DFT results

Compound  Space group  Functional  Volume [Å³ per atom]
Zn2PbSi6As8  P4_332, no. 212  r2SCAN  23.6